DFT results

Task: estimate the PBEsol on HSE06 geometries result for Be on Si's site next to Sc on Si's site in 4H-SiC (space group P63mc) (4H polytype, charge 0, spin 1/2, on the quasi-cubic site of Si and the quasi-cubic site of Si, about C1 symmetry, nucleus: C with 4 Si at 1.87 to 1.89 Å, 3.62 Å from the atom with the most spin).
Answer: A_iso(¹³C) 7.65 MHz, axial component b of the carbon-13 hyperfine tensor (A∥ = a + 2b) 2.69 MHz and spin density integrated over the atom's Voronoi cell 0.025 electrons

Q: What does DD-PBE0 on HSE06 geometries give for B on C's site next to S on C's site in C (space group Fd-3m) (charge 0, spin 1/2, about Cs symmetry, nucleus: C with 4 C at 1.52 to 1.55 Å, 3.92 Å from the atom with the most spin, mean of 2 alike)?
A: The A_iso(¹³C) is 25.2 MHz, the axial component b of the carbon-13 hyperfine tensor (A∥ = a + 2b) is 1.44 MHz and the spin density integrated over the atom's Voronoi cell is 0.016 electrons.